formula, symmetry, theory, remark, result
LaAgZnGa2, I-4m2, DFT-r2SCAN, -, heat of formation -0.53 eV per atom
Cu3Ag, P6_3/mmc, DFT-r2SCAN, -, "optical dielectric constant (real part, 633 nm) -11; imaginary part of the dielectric constant at a wavelength of 633 nm 11"
Ba2SrPd2, P4/mbm, DFT-r2SCAN, -, product of resistivity and electron mean free path along the least favourable axis 92.0 ×10⁻¹⁶ Ω m²
SrPd7Sb2P2, C2/m, DFT-r2SCAN, -, avg. Bader vol. (Sr) 19.2 Å³; avg. Bader vol. (Pd) 18.9 Å³; avg. Bader vol. (Sb) 20.4 Å³; avg. Bader vol. (P) 17.2 Å³
AgAuTe2, Immm, r2SCAN+rVV10, -, avg. Bader charge (Ag) 0.23 e; avg. Bader charge (Au) -0.27 e; avg. Bader charge (Te) 0.02 e
Mg30FeAlO32, P4/mmm, r2SCAN+U, -, pressure derivative of the band gap 45.0 meV/GPa; theoretical band-gap deformation potential dE_g/d ln V -7.53 eV; K 167 GPa
Sc3Ag2Zn, P-3m1, DFT-r2SCAN, -, C11 149 GPa; C12 61.5 GPa; C13 50.0 GPa; C33 160 GPa; C44 34.1 GPa; C14 -15.5 GPa
Ba2IrTaO6, Fm-3m, DFT-r2SCAN, -, frequency of the uppermost O NQR line 1.58 MHz
Rb2Ag2ZrSe3S, P1, r2SCAN+rVV10 shifted to the HSE06 gap, -, "direct optical absorption onset E_onset at 1 μm⁻¹ 3.06 eV; theoretical absorption onset relative to the band gap 0.40 eV; direct optical absorption onset E_onset at 10 μm⁻¹ 3.45 eV; linear absorption coefficient (direct transitions, 589 nm) 0.00 per μm; ideal solar cell efficiency for a 0.5 μm thick absorber with direct absorption only 3.3 %"
SrZrAs2, R-3m, r2SCAN+rVV10, -, avg. Bader charge (Sr) 1.38 e; avg. Bader charge (Zr) 1.84 e; avg. Bader charge (As) -1.61 e
C14H17ClN2O3, P-1, r2SCAN+rVV10 shifted to the HSE06 gap, -, "theoretical absorption onset relative to the band gap 0.05 eV; direct optical absorption onset E_onset at 10 μm⁻¹ 2.98 eV; linear absorption coefficient (direct transitions, 589 nm) 0.00 per μm; ideal solar cell efficiency for a 0.5 μm thick absorber with direct absorption only 6.4 %"
CuTa2S4, P3m1, r2SCAN+rVV10, -, N_3d(EF) of Cu in states/(eV·Cu atom) 0.076; N_5d(EF) of Ta in states/(eV·Ta atom) 0.78; N_3p(EF) of S in states/(eV·S atom) 0.10
Na4Dy3PuS8, R-3m, DFT-r2SCAN, 4f levels left out, theoretical band gap Eg 0.95 eV
Na2SnIr2S6, C2/m, DFT-HSE06, -, theoretical lowest direct bandgap 2.81 eV; theoretical band gap with SOC 2.61 eV; theoretical smallest direct gap including spin–orbit coupling (SOC) 2.71 eV
Zn2Mn3O8, P6_3mc, r2SCAN+U, -, in-plane (ab) hole effective mass 3.8 mₑ; mh* along c 3.7 mₑ
C24H24F6PS16, P-1, r2SCAN+rVV10, -, reflectance at a wavelength of 450 nm 15 %; reflectance at a wavelength of 550 nm 13 %; reflectance at a wavelength of 633 nm 11 %; reflectance at a wavelength of 650 nm 11 %